Calculated properties

With r2SCAN + T-matrix and Boltzmann transport, we obtain for the point defect Fe_i in OZn (charge state +3, 5 unpaired electrons, free-carrier scattering neglected, defect concentration 1 × 10²⁰ cm⁻³) (remark: this method missed its lab check on dopants that give free carriers; the defect's scattering is probably a little low; leaves out scattering by the defect's spin or reorientation) a mode-averaged phonon-defect scattering rate at ν = 1.5 THz of 64 ns⁻¹, a mode-averaged phonon-defect scattering rate at ν = 2 THz of 130 ns⁻¹, a mode-averaged phonon-defect scattering rate at ν = 3 THz of 120 ns⁻¹ and a mode-averaged phonon-defect scattering rate at ν = 4 THz of 140 ns⁻¹.

With HSE06 on r2SCAN geometries, we obtain for an O atom (bonded to 1 In, 1 Ga and 1 Zn; 2.81 Å from the defect) at an O vacancy holding one H (charge +1; as H on metal; the missing O was bonded to 2 In and 2 Zn; nearest metals Zn at 1.9 Å, Zn at 2.0 Å, In at 2.2 Å, In at 2.4 Å and Ga at 3.3 Å) in In-Ga-Zn oxide (amorphous, 5:1:3 metal atomic ratio) (remark: such values missed their lab check; a learned potential made the glass) a ¹⁷O C_Q of 4.77 MHz.

Calculations on Ta_Hf-doped HfS2 (P-3m1) at 4.17% site fraction, 6.2×10²⁰ Ta/cm³ (bulk layered crystal, periodic neutral dopants, undoped r2SCAN+rVV10 lattice, site symmetry -3m, no SOC) with LAK on r2SCAN+rVV10 geometries (remark: not checked against measurements; another form is close in energy, and other methods may prefer it) yield a theoretical center of gravity of the majority-spin in-gap impurity band relative to the valence-band maximum of 1.24 eV, a theoretical E_min − E_VBM for the majority-spin impurity band in the gap of 1.13 eV, a theoretical energy above Ev of the top of the majority-spin impurity band in the band gap of 1.27 eV, a fractional occupation of the majority-spin impurity band in the band gap of 100 %, a Ta site-projected character of the majority-spin impurity band (IB) within the bandgap of 51 % and a contribution of the atoms neighboring Ta to the majority-spin in-gap impurity band of 14 %.

With DD-PBE0 on HSE06 geometries, we obtain for F on O's site next to La on Hf's site in monoclinic HfO2 [P21/c] (charge +1, spin 1/2, on the O site with 3 Hf at a mean 2.08 Å, about C1 symmetry, nucleus: Hf with 7 O at 2.01 to 2.32 Å, 2.11 Å from the atom with the most spin) a N↑ − N↓ in the atom's Voronoi cell of -0.013 electrons.